Q: What does MN15-L give for InAl₂P₂N (space group Imm2) (remark: doubtful)?
A: The direction-averaged hole mass mh (harmonic mean) is 0.359 m0.

Q: What does DFT (PBEsol) give for Al2VAsO8 (space group F-43m)?
A: The direction-averaged hole mass mh (harmonic mean) is 1.580 m0, the VRH shear modulus G is 58.16 GPa, the Hill Young's modulus EH is 159.1 GPa, the highest zone-center phonon frequency of the computed cell is 995.7 1/cm, the energy of mixing ΔE_mix (reference states: AlVO₄ and AlAsO₄, both in space group Fd3̄m) is 0.378 meV/atom and the ν_VRH is 0.368.

Q: What does DFT (PBEsol) give for TiMnSn₂O₈ (space group Immm)?
A: The direction-averaged hole mass mh (harmonic mean) is 2.147 m0, the VRH shear modulus G is 97.08 GPa, the Hill Young's modulus EH is 252.6 GPa, the largest on-site spin moment is 2.536 μ_B, the ν_VRH is 0.301 and the longitudinal sound speed in the polycrystalline material is 7.596 km s⁻¹.

Q: What does GLLB-SC give for BaSrH₃I (space group C2/m) (remark: doubtful)?
A: The direction-averaged hole mass mh (harmonic mean) is 0.558 m0.

Q: What does DFT-LDA give for Cd₃Zn₃S₅Se (space group P3m1)?
A: The direction-averaged hole mass mh (harmonic mean) is 0.292 m0.

Task: estimate the r2SCAN meta-GGA result for In₃AlP₂Sb₂ (space group Cm).
Answer: direction-averaged hole mass mh (harmonic mean) 0.126 m0

Task: estimate the DFT (PBEsol) result for Al₅P₂As₂Sb (space group R3m) (remark: doubtful: the gap is so narrow that the bands may be inverted).
Answer: direction-averaged hole mass mh (harmonic mean) 0.280 m0

Q: What does r2SCAN meta-GGA give for Mg3AlGaO6 (space group R3m) (remark: doubtful)?
A: The direction-averaged hole mass mh (harmonic mean) is 4.712 m0.

Task: estimate the r2SCAN meta-GGA result for BaMnWO6 (space group P312).
Answer: direction-averaged hole mass mh (harmonic mean) 1.933 m0 and largest on-site spin moment 2.652 μ_B

Task: estimate the TASK result for Na₃H₂F (space group P3̄m1) (remark: doubtful).
Answer: direction-averaged hole mass mh (harmonic mean) 3.070 m0

Q: What does r2SCAN meta-GGA give for BeZnSnSiP₄ (space group I4̄)?
A: The direction-averaged hole mass mh (harmonic mean) is 0.257 m0.

Q: What does HSE06 hybrid DFT give for In₂MnHgF₆ (space group Fm3̄m)?
A: The direction-averaged hole mass mh (harmonic mean) is 1.629 m0 and the largest on-site spin moment is 2.718 μ_B.

Task: estimate the mBEEF result for Bi2O2ClI (space group P4mm).
Answer: direction-averaged hole mass mh (harmonic mean) 0.706 m0

Task: estimate the SCAN+rVV10 result for Ca₂MgS₃ (space group P3̄m1).
Answer: direction-averaged hole mass mh (harmonic mean) 0.553 m0

Task: estimate the DFT (PBEsol) result for BaCdO₂ (space group P3₁21) (remark: doubtful).
Answer: direction-averaged hole mass mh (harmonic mean) 5.318 m0

Q: What does DFT (PBEsol) give for B₇P₂As₃Sb₂ (space group R3m) (remark: doubtful: the gap is so narrow that the bands may be inverted)?
A: The direction-averaged hole mass mh (harmonic mean) is 0.296 m0.